{"formula": "hydroxylated monoclinic HfO2(-111), with 2.3 terminal OH and 2.3 bridging OH per nm²", "case": "surface Hf atom (bonded to 6 O, and to F of the adsorbate; 1.6 Å below the adsorbate-free surface's top heavy atom; one of 2 alike) beside intact adsorbed HfF4, coverage 0.76 per nm²", "xc": "r2SCAN ΔSCF on r2SCAN+rVV10 geometries", "remark": "its lab check passed, but had no case like this; its calibration, in a metal, may not carry over; less sure for a transition metal in a compound", "core-level Hf 4f7/2 binding energy (from the vacuum level of the adsorbate-free surface, calibrated to one measured line) [eV]": 21.58}